Calculated properties

With r2SCAN, we obtain for Ge₃.₃Te₃₀O₆₆.₇ glass (remark: a learned potential made the glass) a static dielectric constant of 21.4.

Calculations on GeSiSe glass (atomic ratio Ge:Si:Se = 39:23:38) with r2SCAN (remark: a learned potential made the glass) yield a static dielectric constant of 15.0.

Calculations on Ge–Si–Ti–Bi–O glass (21.5 at.% Ge, 7.1 at.% Si, 3 at.% Ti, 2 at.% Bi and 66.3 at.% O) with r2SCAN (remark: a learned potential made the glass) yield a static dielectric constant of 5.95.

Calculations on Sn–Ga–In–Zn–O glass (19.8 at.% Sn, 8.4 at.% Ga, 5.1 at.% In, 3.3 at.% Zn and 63.3 at.% O) with r2SCAN (remark: a learned potential made the glass) yield a static dielectric constant of 14.8.

Calculations on Zr–La–Si–Hf–O–N glass (15.2 at.% Zr, 10.4 at.% La, 8 at.% Si, 6.4 at.% Hf, 30 at.% O and 30 at.% N) with r2SCAN (remark: a learned potential made the glass) yield a static dielectric constant of 23.7.

With r2SCAN, we obtain for amorphous Si54Ca20Al16B10 oxynitride with 28% N (remark: a learned potential made the glass) a static dielectric constant of 7.12.

Calculations on amorphous In65Al35 oxide with r2SCAN (remark: a learned potential made the glass) yield a static dielectric constant of 14.2.

Calculations on amorphous Hf50Mg45Nb5 oxide with r2SCAN (remark: a learned potential made the glass) yield a static dielectric constant of 17.1.

With r2SCAN, we obtain for Al–Ta–Zr–Si–O glass (13.4 at.% Al, 12.4 at.% Ta, 6 at.% Zr, 1.7 at.% Si and 66.5 at.% O) (remark: a learned potential made the glass) a static dielectric constant of 14.0.

With r2SCAN, we obtain for GeSbSe glass (atomic ratio Ge:Sb:Se = 11:13:76) (remark: a learned potential made the glass) a static dielectric constant of 11.5.

With r2SCAN, we obtain for Zr–Hf–Al–O glass (18.5 at.% Zr, 13.4 at.% Hf, 1.7 at.% Al and 66.4 at.% O) (remark: a learned potential made the glass) a static dielectric constant of 22.5.

With r2SCAN, we obtain for Ga₃GeSe₆ glass (remark: a learned potential made the glass) a static dielectric constant of 11.5.